Calculated properties

inverse spinel nickel ferrite [Imma, no. 74], (110) face
functional: r2SCAN+U
remark: may be polar
E_surf: 1.60 J m⁻²

tetragonal GdPd₂Si₂ [I4/mmm, no. 139], (102) face
functional: DFT (r2SCAN)
E_surf: 1.49 J m⁻²